First-principles data

- tetragonal (P42/nmc) HfO2 with La on 6.25% of the cation sites and compensating vacancies on 1.56% of the O sites, with the dopants filling adjacent cation planes in turn, normal to the polar phase's c axis, stress-free, Hf30La2O63 cell: GGA-PBEsol (remark: the same calculation in r2SCAN+rVV10 missed its lab check; the tetragonal cell is distorted, and is tetragonal only on average) E − E_Pca2_1 5.1 meV per formula unit
- t-phase (P42/nmc) ZrO2 with Sn dopants on 6.25% of cation sites and non-charge-compensating vacancies on 3.12% of O sites, zero pressure, one Zr30Sn2O62 SQS: DFT-LDA (remark: the same calculation in r2SCAN+rVV10 missed its lab check) E − E_Pca2_1 -8.0 meV per formula unit
- charge-compensated Mo-doped monoclinic Hf0.5Zr0.5O2 (P21/c) with Mo on 12.5% of the metal sites and metal vacancies on 6.25% of the metal sites, zero pressure, one Zr14Hf12Mo4O64 SQS: HSE06 on r2SCAN+rVV10 geometries (remark: not checked against measurements) E − E_Pca2_1 -78.5 meV per formula unit
- tetragonal P42/nmc ZrO2 with B substituting 6.25% of the cation sites and charge-compensating vacancies on 1.56% of the O sites, zero pressure, one Zr30B2O63 SQS: r²SCAN (remark: the same calculation in r2SCAN+rVV10 missed its lab check; the tetragonal cell is distorted, and is tetragonal only on average) E − E_Pca2_1 -23.8 meV per formula unit
- tetragonal P42/nmc HfO2 with Sr substituting 9.38% of the cation sites and charge-compensating vacancies on 4.69% of the O sites, zero pressure, one Hf29Sr3O61 SQS: HSE06 on r2SCAN+rVV10 geometries (remark: the same calculation in r2SCAN+rVV10 missed its lab check; the polar phase is strongly distorted; the tetragonal cell is distorted, and is tetragonal only on average) E − E_Pca2_1 -68.7 meV per formula unit
- monoclinic (P21/c) ZrO2 with Nb on 3.12% of the cation sites and N on 1.56% of the anion sites, stress-free, one quasi-random Zr31NbO63N cell: DFT-LDA (remark: not checked against measurements) E − E_Pca2_1 -42.9 meV per formula unit
- antipolar orthorhombic (Pbca) ZrO2 with Ge on 6.25% of the cation sites, with the dopants filling adjacent cation planes in turn, normal to the polar phase's b axis, stress-free, Zr30Ge2O64 cell: GGA-PBEsol (remark: not checked against measurements) E − E_Pca2_1 9.6 meV per formula unit
- non-polar orthorhombic (Pbcn) ZrO2 with Sn on 25% of the cation sites, stress-free, one quasi-random Zr24Sn8O64 cell: r2SCAN+rVV10 (remark: not checked against measurements) E − E_Pca2_1 9.2 meV per formula unit